First-principles data

## the reaction CF2C(O)O* → CF2* + CO2* on Rh(100)
RPBE//rev-vdW-DF2 results
forward barrier Ea,fwd, referenced to the adsorbed reactant: 0.84 eV

## hfac loss from BOC(CF3)(CHC(CF3)(O))* to give B* and hfac* on Ir(100), hfac: hexafluoroacetylacetonate
RPBE//rev-vdW-DF2 results
forward barrier Ea,fwd, referenced to the adsorbed reactant: 1.06 eV